Crystal & System & Method & d(Ru–C) for the bond broken by the reaction [Å] & Mayer bond order (MBO) of the Ru–C bond cleaved during the reaction & d(H–O) for the bond broken by the reaction [Å] & Mayer bond order (MBO) of the H–O bond cleaved during the reaction & Ru–O distance (bond formed in the reaction) [Å] & Mayer bond order (MBO) of the Ru–O bond created during the reaction \\
\hline
product complex of the gas-phase protolysis Ru(CH2CHCH2)2(cod) + CH3OH → Ru(CH2CHCH2)(CH3O)(cod) + CH3CHCH2 & singlet; cod: 1,5-cyclooctadiene & ωB97X-D3(BJ) & 2.40 & 0.82 & 3.58 & 0.00 & 2.07 & 0.57 \\